DFT results

yttrium vanadium sulfide YV6S8 (P2/m) by DFT-r2SCAN -> energy of formation -1.5 eV/atom
Mg4Al6O12Te (I-43m) by DFT-r2SCAN -> energy of formation -3.0 eV/atom
iron nickel boride FeNi2B (Pnma) by DFT-r2SCAN -> energy of formation -0.2 eV/atom
Th2Te3F2 (R3m) by DFT-r2SCAN -> energy of formation -2.5 eV/atom
Cs4Te3Se (Cmmm) by r²SCAN+rVV10 -> energy of formation -1.1 eV/atom
antifluorite Rb2Se (Fm-3m) by r²SCAN+rVV10 -> energy of formation -1.3 eV/atom
Mo9Zn7Al20 intermetallic (Fmmm) by OFR2 -> energy of formation -0.3 eV/atom
Y11W12SbO48 (Cm) by DFT-HSE06 -> energy of formation -2.6 eV/atom
Ti2CuHg intermetallic (P4mm) by DFT-r2SCAN -> energy of formation -0.1 eV/atom
Zn(N3)2 (C2) by r²SCAN+rVV10 -> energy of formation 0.4 eV/atom; vs measured: Zn(N3)2 (phase not stated): formation enthalpy 0.322 eV/atom (298.15 K)
Rb11Hg(COS)(OCN)11 (P1) by r²SCANh -> energy of formation -1.0 eV/atom
Rb2Ca3Si4Te4O24 (R-3) by r²SCAN+rVV10 -> energy of formation -2.2 eV/atom